With HSE06@PBE, we obtain for ordered Ga₀.₇₅Al₀.₂₅P₀.₅As₀.₅ [Amm2] (-1.2% [010] uniaxial strain) a computed Eg of 1.8 eV. With rVV10, we obtain for Ge₂Au₂Te₅ [P3̄m1] an atomic volume of 27 Å3/atom.